Calculated properties

The reaction CH3* + H* → CH4(g) (recombinative desorption) at two neighbouring atoms of a step's edge (Si-CH3 and Ge-H) on stepped silicon (001)-(2×1) surface, nonrebonded SB edge structure, all other surface sites capped by H (in-plane supercell area 4.73 nm²) was studied in transition-state theory on RPBE//r2SCAN+rVV10 (remark: r2SCAN+rVV10 missed its lab check on barriers; a spin crossing wasn't calculated; a state with two lone dangling bonds may have a lower, spin-polarized form), where its log10 of the rate constant of crossing the barrier in s⁻¹ (400 °C) equals -5.6, its log10 of the rate constant of crossing the barrier in s⁻¹ (600 °C) equals -1.3, its log10 of the rate constant of crossing the barrier in s⁻¹ (800 °C) equals 1.4 and its log10 of the rate constant of crossing the barrier in s⁻¹ (1000 °C) equals 3.2.